Task: estimate the ωB97M-V//ωB97X-D3(BJ) result for the gas-phase dissociative ionization e⁻ + InMe(SiMe3) → In(SiMe3)⁺ + CH3 + 2 e⁻ (remark: not checked against measurements).
Answer: minimum energy thermochemically required for the reaction at 0 K 7.79 eV

Q: What does r2SCAN+rVV10 with spin–orbit coupling give for an adatom of S on free-standing monolayer GeS (puckered) (remark: an unsure charge correction; such values missed their lab check)?
A: The (2+/+) double donor level above the valence band is -0.69 eV, the (2+/+) double donor level below the conduction band is 2.64 eV and the (+2/+1) charge transition level relative to the vacuum level is -6.02 eV.

Q: What does r2SCAN meta-GGA give for the 180° ferroelectric domain wall on (100) in tetragonal BaTiO3 (with a and b clamped to SrTiO3) (remark: the same calculation in r2SCAN+rVV10 missed its lab check)?
A: The domain wall width 2ξ from a tanh fit is 2.2 Å.

Task: estimate the HSE06 hybrid DFT result for Pca2_1 ZrO2 with 12.5 cat.% La filling consecutive cation layers one by one along the a axis and compensating V_O on 3.12% of O sites (stress-free, Zr28La4O62 cell) (remark: the polar phase is strongly distorted; a more distorted form of the stress-free polar phase is lower; the cell is held, and may deform if free).
Answer: direction-averaged clamped-strain static permittivity 32.6, κ along the long axis a (static, fixed strain) 23.3, static relative permittivity ε_r along the b axis at constant strain 32.0 and static dielectric constant along the polar c axis at fixed strain 42.7

Task: estimate the r2SCAN molecular dynamics result for one impact of a neutral 15 eV Ar atom on bare Mo(110) (incident along the normal, on a line that passes 0.87 Å from Mo at the top and 0.84 Å from Mo 2.1 Å below the top, slab at 0 K, depths below the host's highest atom, negative above it) (remark: one trajectory, not a mean).
Answer: projectile kinetic energy E_k at time 1.3 fs 15.03 eV, projectile kinetic energy E_k at time 8.9 fs 15.01 eV, projectile kinetic energy E_k at time 16.6 fs 14.81 eV, projectile kinetic energy E_k at time 24.3 fs 13.84 eV, projectile kinetic energy E_k at time 32.9 fs 7.69 eV and projectile kinetic energy E_k at time 37 fs 3.50 eV

Task: estimate the CCSD(T)//ωB97X-D3(BJ) result for the gas-phase dissociative ionization e⁻ + AlH3(NEtMe2) → AlH2(NEtMe2)⁺ + H + 2 e⁻ (remark: not checked against measurements).
Answer: minimum energy thermochemically required for the reaction at 0 K 8.82 eV

Q: What does LAK on r2SCAN geometries give for an O atom (bonded to 2 In and 2 Zn; 3.68 Å from the defect) at an O vacancy holding one H (charge -1; as H on metal; the missing O was bonded to 1 In and 3 Zn; nearest metals Zn at 1.5 Å, Zn at 2.0 Å, Zn at 2.1 Å, In at 2.1 Å and In at 3.5 Å) in In-Zn-O in the amorphous phase (In:Zn at. ratio 1:3) (remark: such values missed their lab check; a learned potential made the glass; it may ionize in a larger cell; metals trap two of the electrons, and in HSE06 such forms are almost never as stable as charge +1; the sign means little, as η is near 1)?
A: The ¹⁷O quadrupole coupling constant (C_Q) is -1.82 MHz.

Q: What does r2SCAN+rVV10 give for Mo(C6H6)2 on the bare tungsten (110) surface (coverage 0.88 per nm², intact) (remark: partly dissociated, with a bond stretched by over 18%)?
A: The deformation energy of the substrate is 0.63 eV, the E_def(adsorbate) is 7.01 eV, the E_int between the deformed adsorbate and surface is -11.51 eV and the adsorption energy contribution from nonlocal vdW correlation is -1.30 eV.

Task: estimate the r2SCAN+rVV10 result for a Cl atom (bonded to Ta, and to Ru of the surface; one of 2 alike) of intact adsorbed TaCl5 on (2×2)-O/Ru(0001) (0.25 ML, hcp hollow) (coverage 0.99 per nm²).
Answer: d(Cl–Ta) 2.44 Å, length of the Cl-Ru bond to the substrate 2.50 Å and perpendicular height above the outermost heavy atom of the adsorbate-free substrate 1.3 Å

Task: estimate the HSE06 hybrid DFT result for the point defect Mn_Si in 4H-SiC [P63mc] (4H polytype, charge -2, spin 5/2, on the hexagonal site of Si, about C3v symmetry, nucleus: Si with 4 C at 1.82 to 1.90 Å, 3.08 Å from the atom with the most spin, mean of 9 alike) (remark: the isotropic part lacks core polarization).
Answer: Si-29 contact hyperfine constant -5.63 MHz and anisotropic HF interaction constant b for ²⁹Si (defined by A∥ = a + 2b) -0.46 MHz

Q: What does r2SCAN meta-GGA give for the 3C polytype of SiC (F-43m) in which arsenic substitutes for 1.56% of the silicon atoms (7.6×10²⁰ dopants per cm³) (periodic array of neutral dopants, at the undoped r2SCAN lattice, site symmetry -43m) (remark: not checked against measurements)?
A: The avg. NN bond length at the As atom is 1.930 Å, the As off-center displacement is 0.00 Å and the mean NN distance d_NN of the replaced atom (undoped host) is 1.887 Å.

Task: estimate the harmonic transition-state theory on rev-vdW-DF2 result for Al(CH3)2ClI(ads) → Al(CH3)2I(ads) + Cl(ads) on Al3Sc(111) with mixed Al/Sc termination (remark: this method missed its lab check on barriers).
Answer: log10 of the forward rate constant in s⁻¹ at 200 °C 9.1, log10 of the forward rate constant in s⁻¹ at 300 °C 9.6, log10 of the forward rate constant in s⁻¹ at 400 °C 10.0 and base-10 logarithm of the per-site reverse rate constant in s⁻¹ at 300 °C and unit coverages 8.0